crystal & system & functional & remark & vacuum level step across the film (positive-polarization side minus negative-polarization side) [eV] \\
\hline
freestanding (011)-oriented HfO$_{2}$ thin film 8 cation layers thick, cut from the ferroelectric orthorhombic Pca2_1 phase & c as the polar axis, uptake of 1 HF per surface in a 37 Å² cell & LDA on r2SCAN+rVV10 geometries & not checked against measurements; it may have no barrier to the lower form; sensitive to the arrangement of H; only metastable & -2.06 \\
freestanding (001)-oriented Hf$_{0.5}$Zr$_{0.5}$O$_{2}$ thin film 6 cation layers thick, cut from the ferroelectric orthorhombic Pca2_1 phase & polar axis: c, ordering: alternate Hf/Zr planes, positive-face adsorbate: Cl⁻, negative-face adsorbate: H⁺, coverage: 1 of each per 26 Å² cell & r2SCAN on r2SCAN+rVV10 geometries & not checked against measurements; sensitive to the arrangement of H & 0.42 \\
freestanding (001)-oriented ZrO$_{2}$ thin film 6 cation layers thick, cut from the ferroelectric orthorhombic Pca2_1 phase & polar axis along c, under +1.5% biaxial strain, 1 OH⁻ adsorbed on the positive surface and 1 H⁺ on the negative surface per 27 Å² cell & HSE06 on r2SCAN+rVV10 geometries & not checked against measurements; sensitive to the arrangement of H & 0.26 \\